First-principles data

[PBEsol+SOC] ordered W0.75Mo0.25 in Cmmm, constrained to the W3Cr lattice: near-Fermi-level density of states (DOS, window half-width ≈ 0.2 eV) = 0.483 states/eV per atom
[r2SCAN] InMnGaF6 in P312, +1.5% biaxial strain in the (0001) plane: min. optical phonon freq. at Γ (imag. as negative) = 52.63 cm⁻¹